Calculated properties

compound	space group	theory	result
orthorhombic Ti2ICl3	Pmn21	HSE06	calculated minimum direct band gap 2.77 eV; calculated electronic band gap E_g with SOC included 2.59 eV
trigonal Mg2KCs3F9	P-3m1	HSE06	magnitude of the largest F magnetic moment within atomic spheres 0.15 μ_B
tetragonal RhSrN	P42/mmc	r²SCAN	hyperbolic bandwidth 0.55 eV; average interband ε₂ between 800 and 2500 nm 10
rhombohedral PbLiF3	R3c	r2SCAN + spin-orbit coupling	bandgap (r2SCAN, SOC included) 4.47 eV